* KBaNbO4 [Pna21]: DD-r2SCANH with spin-orbit coupling calculated energy gap 7.44 eV
* Nb₂WO₇ [I4̄m2]: r²SCAN crystallographic density D_x 5.95 g/cm^3, E_coh per atom 6.61 eV per atom, DOS at E_F 0.305 per eV per atom
* antiperovskite Ti₃TlN: r2SCAN+rVV10 volume per atom 14.8 Å^3/atom
* KAgBeF4 [I-4]: r2SCAN+rVV10 net magnetic moment μ 0.00 Bohr magnetons per atom
* TiTaRu₂ [Fm3̄m]: r²SCAN volume per atom 15.1 Å^3/atom
* SrSbO3 [P21/c]: r²SCAN crystallographic density D_x 5.97 g/cm^3, formation energy ΔE_cp relative to the most competing phases 128 meV per atom, E_coh per atom 4.77 eV per atom
* NaTc₃O₉ [P3̄m1]: PBEsol calculated energy gap 0.00 eV
* HgTaS₂ [P6̄m2]: r²SCAN smallest principal plasma frequency ħω_p 0.95 eV, solar absorptance α_s (flat surface) 63 %, −ε_1/ε_2 at 633 nm 0.00, optical reflectance for 633 nm light 35 %, T_vis (daylight, 10 nm thick film) 42 %
* HfCo₂Si₂ [I4/mmm]: r2SCAN, from the optical spectrum ω_p,intra 4.52 eV
* monoclinic germanium arsenide [C2/m]: optB86b-vdW crystallographic density D_x 5.23 g/cm^3, formation energy ΔE_cp relative to the most competing phases -11 meV per atom; vs experiment: density 5.37 g/cm³ (SiAs type, directly measured density)
* sodium metazirconate [C2/m]: r2SCAN+rVV10 (remark: without LO-TO splitting) top zone-centre optical mode 626 cm^-1
* alpha-quartz BeF2 [P3121]: r²SCAN optical dielectric constant 1.83
* Pd₂CdH₂ [I4/mmm]: r²SCAN crystallographic density D_x 10.10 g/cm^3, formation energy ΔE_cp relative to the most competing phases 132 meV per atom, E_coh per atom 2.90 eV per atom, DOS at E_F 0.23 per eV per atom
* NaBa2CuO4 [I4/mmm]: r2SCAN+rVV10 calculated Kane energy at the minimum direct band gap 0.00 eV
* KPt₂Te₂ [P6₃/mmc]: r²SCAN formation energy -0.58 eV per atom
* half-Heusler lithium zinc antimonide: HSE06 with spin-orbit coupling calculated energy gap 0.91 eV
* Cs2CuPSe4 [C2]: r2SCAN+rVV10 formation energy -0.78 eV per atom
* RaC₄O₄ [I4₁/a]: PBE0 PBE0 band gap 4.84 eV
* Th2Hg [I4/mcm]: r²SCAN calculated energy gap 0.00 eV
* Na4CdO3 [Imm2]: HSE06 calculated energy gap 2.60 eV
* Ca(OH)F [Pnma]: HSE06 calculated energy gap 6.68 eV
* CuGa3P2S2 [P-4m2]: r2SCAN+rVV10 calculated energy gap 1.09 eV
* LuCuS₂ [P2₁/c]: r²SCAN optical dielectric constant 8.58
* AgSb₂S₃Cl [P2₁/m]: r2SCAN+rVV10 crystallographic density D_x 4.84 g/cm^3, E_coh per atom 3.15 eV per atom